First-principles data

| compound | symmetry | system | method | remark | result |
|---|---|---|---|---|---|
| product complex for the gas-phase ligand-exchange reaction Al(C$_2$H$_5$)Cl$_2$ + Zn(C$_2$H$_5$)$_2$ → Al(C$_2$H$_5$)$_2$Cl + Zn(C$_2$H$_5$)Cl | - | multiplicity = 1 | PW6B95-D3(BJ)//ωB97X-D3(BJ) | not checked against measurements | H − H(separated reactants) at 298 K -122.5 kJ/mol |
| first transition state in the aqueous oxidation of the Si-Si bond of Si(OH)-Si at a corner of a ten-atom cage cut from silicon and capped with H, as on a (111) face (a cluster model of silicon) by H2SO5 | - | 3 further explicit waters, etchant at 1 mol/L, its parts already together, multistep oxidation; at this point: Si-O forms and 2 H transfers | ωB97M-V/SMD//B3LYP-D4 | - | Si-Si WBO (bond to leaving group) 0.93; q$_{IAO}$(central Si) 0.60 e; IAO atomic charge on the departing Si atom 0.20 e; Wiberg bond order (WBO) of the forming silicon–oxygen bond 0.26 |
| wurtzite AlN | P6$_3$mc, no. 186 | Ti$_{Al}$–Y$_{Al}$, charge -1, spin 1, about Cs symmetry, nucleus: Al with 4 N at 1.89 to 1.92 Å, 2.85 Å from the atom with the most spin | DFT-HSE06 | the isotropic part lacks core polarization | principal ²⁷Al hyperfine coupling of smallest magnitude 1.82 MHz; principal ²⁷Al hyperfine coupling of second-largest magnitude 2.03 MHz; largest-magnitude principal component of A(²⁷Al) 3.55 MHz |
| 4H-SiC | - | P$_{Si}$–V$_{C}$, cubic-like C and Si lattice sites, q = +1: m$_{tot}$ = 0 μ_B, q = 0: m$_{tot}$ = 1 μ_B, metastable geometry used for q = +1 | DFT-HSE06 | the carrier changes its orbital on the way; such barriers missed their lab check, and real ones can be far lower | non-radiative electron-capture barrier by Marcus theory, starting from charge state +1 0.15 eV; Marcus barrier for hole capture in charge state 0 1.14 eV |